DFT results

[DFT-r2SCAN] Ca2InTaO6 (space group C2/m): average electron effective mass = 0.66 m_e
[DFT-r2SCAN] Na6Be2O5 (space group No. 136): average electron effective mass = 0.45 m_e
[r2SCAN+rVV10] Tl2Ca(CO3)2 (space group No. 166): average electron effective mass = 1.30 m_e
[r2SCAN+rVV10] NpHI2 (space group Cm): average electron effective mass = 2.60 m_e
[DFT-r2SCAN] Mg2ZrSnO6 (space group No. 146): average electron effective mass = 0.56 m_e
[r2SCAN+rVV10] Ba2PtSe (space group No. 123): average electron effective mass = 0.34 m_e
[r2SCAN+rVV10] Sr2USe4 (space group No. 55): average electron effective mass = 4.50 m_e
[DFT-r2SCAN] SrLa2O4 (space group No. 62): average electron effective mass = 1.30 m_e
[r2SCAN+rVV10] PaGeSe3 (space group No. 26): average electron effective mass = 2.90 m_e
[r2SCAN+U] Fe3Cm(BO3)4 (space group R32): average electron effective mass = 40.00 m_e
[DFT-r2SCAN] SrCaLaSbO6 (space group No. 2): average electron effective mass = 0.79 m_e
[r2SCAN+rVV10] Tl3NbSe2S2 (space group No. 42): average electron effective mass = 1.30 m_e
[r2SCAN+rVV10] SrYAuTe3 (space group Cmcm): average electron effective mass = 0.76 m_e
[r2SCAN+rVV10] C40H32N2O4 (space group No. 2): average electron effective mass = 24.00 m_e
[r2SCAN+rVV10] plutonium oxide chloride (space group No. 166): average electron effective mass = 9.80 m_e
[r2SCAN+rVV10] Rb2ReI2Br4 (space group No. 87): average electron effective mass = 3.80 m_e
[r2SCAN+rVV10] barium orthothiosilicate (space group No. 14): average electron effective mass = 2.20 m_e
[r2SCAN+rVV10] Li2PbGeTe4 (space group No. 8): average electron effective mass = 0.68 m_e
[DFT-r2SCAN] Y2SiO5 (space group Pnma): average electron effective mass = 0.77 m_e
[DFT-r2SCAN] Ac2(CN2)NCl (space group No. 65): average electron effective mass = 1.00 m_e
[r2SCAN+rVV10] BaTm2Se4 (space group No. 62): average electron effective mass = 0.45 m_e
[r2SCAN+rVV10] Hf2Sb2S7 (space group No. 44): average electron effective mass = 0.95 m_e
[r2SCAN+rVV10] CsRbCu2Se2 (space group P21/m): average electron effective mass = 0.37 m_e
[r2SCAN+rVV10] Ruddlesden-Popper Ba2ZrS4: average electron effective mass = 0.29 m_e
[DFT-r2SCAN] Na4HfO4 (space group No. 2): average electron effective mass = 0.52 m_e
[DFT-r2SCAN] CaAc2RhO6 (space group No. 14): average electron effective mass = 4.20 m_e
[DFT-r2SCAN] Ba6O5Se (space group C2/m): average electron effective mass = 0.54 m_e
[DFT-r2SCAN] NaScSeS (space group No. 160): average electron effective mass = 0.75 m_e
[r2SCAN+rVV10] Sr3SnS4 (space group No. 139): average electron effective mass = 0.23 m_e
[DFT-r2SCAN] Li4InTaO6 (space group No. 5): average electron effective mass = 1.00 m_e
[DFT-r2SCAN] Sr7Hf(BO3)6 (space group R-3): average electron effective mass = 0.72 m_e
[DFT-r2SCAN] CaLa2O4 (space group No. 62): average electron effective mass = 1.30 m_e